Computed values

* pristine NiAl(110), ordered monolayer of the carboxylic acid C12H22O2 (R-COOH → RCOO* + ½ H2, R = undec-10-enyl): r2SCAN+rVV10 on rev-vdW-DF2 geometries (remark: not checked against measurements; a small difference, which magnifies errors) energy change per molecule added on taking the packing density from 3.46 to 4.33 per nm² (negative if energy is released) -2.6 eV
* clean rutile TiO₂(110), ordered monolayer of the sulfonic acid C6H6O3S (R-SO3H → RSO3* + H*, R = phenyl, H* on a surface anion): r2SCAN+rVV10 on rev-vdW-DF2 geometries (remark: not checked against measurements; sensitive to the slab's thickness; a small difference, which magnifies errors; at one density or more, not every molecule is bonded to the surface; at one density or more, protons moved, so the layer isn't quite the equation's product) energy change per molecule added on taking the packing density from 3.49 to 5.23 per nm² (negative if energy is released) -0.8 eV
* clean (1̄11) surface of monoclinic ZrO₂, ordered monolayer of the thiol C6H5F9S (R-SH → RS* + H*, R = 1H,1H,2H,2H-perfluorohexyl, H* on a surface anion): optB88-vdW on rev-vdW-DF2 geometries (remark: not checked against measurements; a small difference, which magnifies errors; at one density or more, protons moved, so the layer isn't quite the equation's product) energy change per molecule added on taking the packing density from 2.25 to 3.38 per nm² (negative if energy is released) -1.5 eV
* clean W(110), ordered monolayer of the carboxylic acid C12H25NO2 (R-COOH → RCOO* + ½ H2, R = 11-aminoundecyl): BEEF-vdW on rev-vdW-DF2 geometries (remark: not checked against measurements; a small difference, which magnifies errors; at one density or more, a carboxylate has bent over, and binds through its carbon too) energy change per molecule added on taking the packing density from 3.54 to 4.04 per nm² (negative if energy is released) -3.2 eV, energy change per molecule added on taking the packing density from 4.04 to 4.72 per nm² (negative if energy is released) -1.4 eV
* α-Al₂O₃ (surface orientation (0001), no adsorbates), ordered monolayer of the carboxylic acid C7H5F9O2 (R-COOH → RCOO* + H*, R = 1H,1H,2H,2H-perfluorohexyl, H* on a surface anion): optB88-vdW on rev-vdW-DF2 geometries (remark: not checked against measurements; a small difference, which magnifies errors; at one density or more, includes a rearrangement of the surface; at one density or more, a surface atom has sunk, which raises the work function, and another form may be as low) energy change per molecule added on taking the packing density from 2.04 to 2.56 per nm² (negative if energy is released) -2.3 eV